| Compound | Symmetry | Theory | Remark | Result |
|---|---|---|---|---|
| Pr₂(C₂O₄)₃·6H₂O | No. 2 | HSE06 | 4f levels left out | computed direct band gap 5.05 eV |
| Rb₃KAu₆S₅ | No. 157 | r2SCAN+rVV10 | - | effective mass of electrons 0.64 m_e |
| Sc₃Mg₃PtAu₂ | No. 189 | r2SCAN | - | visible light transmittance of a 10 nm film 34 %; width of the energy range where the principal components of Re ε differ in sign 0.00 eV; mean ε2 over 800–2500 nm (interband only, no Drude term) 38 |
| Mg₅MnAu₆ | No. 71 | r2SCAN | - | bulk modulus K 96 GPa |
| PtCuZn₄ | No. 12 | r2SCAN | - | unscreened Drude plasma frequency ħω_p 7.82 eV; minimum unscreened plasma energy over polarizations 7.48 eV; lowest plasmon energy 14.28 eV; plasmonic quality factor −ε_1/ε_2 at 633 nm 0.94; opaque-surface solar absorptance α_sol 24 %; visible light transmittance of a 10 nm film 31 % |
| Hf2Zr4Ga3C3 | C2/c | r2SCAN | - | minimum Hf–C interatomic distance 2.26 angstrom; minimum Zr–C interatomic distance 2.30 angstrom; minimum Hf–Ga interatomic distance 2.92 angstrom |
| Sc3S4 | Cmmm | r2SCAN | - | shear modulus μ 55.1 GPa; Young's modulus E 134 GPa; Poisson's ratio 0.21; density ρ 3.13 g/cm3; bulk modulus (K) 77.3 GPa; universal anisotropic index 0.28 |
| Zr₅MnRu₄ | No. 123 | r2SCAN | - | density ρ 8.65 g/cm3 |